Calculated properties

Crystal  Symmetry  System  Theory  Remark  Result
CaLaIrCu  #38  -  BEEF-vdW  -  electronic density of states near the Fermi level (within about 0.2 eV) 0.581 states/eV per atom; average Fermi velocity 3.930 10⁵ m/s
Ir4Rh4Ni  I4/mmm  (110) surface, 11.3 Å film  r2SCAN+rVV10  -  electronic density of states near the Fermi level (within about 0.2 eV) 1.221 states/eV per atom
Y₂CdGe₂  #127  Zn on the Cd site (ZnCd), 1 in every 6 substituted  vdW-DF-C09  -  electronic density of states near the Fermi level (within about 0.4 eV) 0.317 states/eV per atom
(0 1 0)-oriented LaIrAl surface  #62  d_slab = 4.2 Å  PBEsol  -  γ_surf 1.08 J m⁻²
ZrNi2Si  -  (10-10) film, about 10 Å thick (on the ordered crystal's own axes), with Ru for the outermost Ni  HSE06  -  electronic density of states near the Fermi level (within about 0.2 eV) 0.318 states/eV per atom
Mn₂FeGe  #216  -  WC  doubtful: it includes the strain energy of another functional's geometry  heat of formation -0.13 eV/atom
CaIrP  -  slab model of the (100) surface, thickness t ≈ 8 Å (ordered-cell indices), La substitution at the outermost Ca sites  PBEsol  -  average nearest-neighbor distance ⟨d_NN⟩ 2.477 angstrom; out-of-plane distance between the outermost atoms 7.064 angstrom; substituent–host NN distance in the slab 2.785 angstrom
(101̄0)-oriented MgGdAg surface  #189  d_slab = 13.2 Å  PBEsol  not the ground state  average nearest-neighbor distance ⟨d_NN⟩ 2.893 angstrom; separation of the film's two opposite outermost atomic planes 11.72 angstrom; min. internuclear distance 2.782 angstrom
Ti5Si  R32  (10-10) surface, 7.2 Å film  r2SCAN  -  average nearest-neighbor distance ⟨d_NN⟩ 2.651 angstrom; separation of the film's two opposite outermost atomic planes 6.164 angstrom; min. internuclear distance 2.564 angstrom
(1 0 0)-oriented Ruddlesden-Popper Ba₂SnO₄ surface  #139  d_slab = 8.3 Å  MS1  -  CBM depth below vacuum 1.55 eV
Ti₅MoC₄Si₂  #156  Ga on the Si site (GaSi) (next to 3 Mo and 3 Ti), 1 in every 8 substituted  r2SCAN+SOC  -  electronic density of states near the Fermi level (within about 0.4 eV) 0.302 states/eV per atom
Ni₂Al₅  -  slab model of the (001) surface, roughly 10 Å in thickness, outermost Al sites occupied by In  HSE06  doubtful  electronic density of states near the Fermi level (within about 0.2 eV) 0.278 states/eV per atom
TaWS₃Se  #1  P on the Se site (PSe) (next to 2 Ta and 1 W), 1 in every 4 substituted  r2SCAN  doubtful: it includes the strain energy of another functional's geometry  substitution energy E_sub 1.56 eV
ScFeSi  P4/nmm  -  HSE12s  -  electronic density of states near the Fermi level (within about 0.2 eV) 0.568 states/eV per atom
ordered TaMoS₃.₅Se₀.₅  #8  -  r2SCAN+D3(BJ)  -  electronic density of states near the Fermi level (within about 0.4 eV) 0.424 states/eV per atom
Zr4Se3Te5  Pm  sheet, 2 layers  MS0  -  E_vac − E_F 4.96 eV
Zn₇S₆Se  #160  neutral vacancy on the S sublattice (VS) (site 3 of 6), supercell size: 42 atoms  LDA  -  calculated largest gap near E_F 1.377 eV; calculated occupied-unoccupied gap 1.377 eV
(1 0 0)-oriented BeZnGe₂As₄ surface  #82  d_slab = 8.3 Å  r2SCAN+D3(BJ)-ATM  -  γ_surf 1.21 J m⁻²
Sc₂Mn₃Fe  #194  neutral Mn-on-Fe antisite (MnFe), supercell size: 36 atoms  r2SCAN  doubtful  electronic density of states near the Fermi level (within about 0.4 eV) 0.976 states/eV per atom; spin polarization near E_F -15.45 %; total spin moment per cell 15.72 Bohr magnetons; highest spin moment of any atom 3.153 Bohr magnetons
(1 0 0)-oriented CaTi₂Ga₄ surface  #139  d_slab = 10.2 Å  r2SCAN+SOC  doubtful: it includes the strain energy of another functional's geometry  γ_surf 1.49 J m⁻²
Cs4AuHCl2  P2/m  -  HSE06  -  calculated largest gap near E_F 3.264 eV; calculated occupied-unoccupied gap 3.264 eV
monoclinic As₂Se₃  -  Te on the Se site (TeSe) (site 1 of 3), 1 in every 24 substituted  optPBE-vdW  -  substitution energy E_sub 0.36 eV
GaAlNP  #8  neutral vacancy on the Ga sublattice (VGa) (next to 2 N), supercell size: 36 atoms  LDA  -  calculated occupied-unoccupied gap 0.000 eV
(101̄0)-oriented CaLa₂ZrO₆ surface  #148  d_slab = 6.9 Å  HSE06  -  calculated VBM–CBM gap 4.33 eV